First-principles data

formula & method & remark & reaction enthalpy at 298 K [eV] \\
\hline
Ni(CO)$_{4}$/H$_{2}$O$_{2}$ process for Ni, Ni(CO)$_{4}$(g) + 4 H$_{2}$O$_{2}$(g) → Ni(s) + 4 CO$_{2}$(g) + 4 H$_{2}$O(g) & ωB97M(2) with measured sublimation enthalpies & the same calculation in ωB97M-V missed its lab check & -12.20 \\